Simulation summary

1. TiCl₄ on clean Ge(111)-(2×2) with adatoms and rest atoms, coverage 0.60 per nm², intact: r²SCAN+rVV10 (remark: at best metastable, as a reacted form is lower in r2SCAN+rVV10) d_min(Ti_ads-Ge_surf) 2.85 Å, largest change in d(Ti–Cl) from the free to the adsorbed molecule 0.055 Å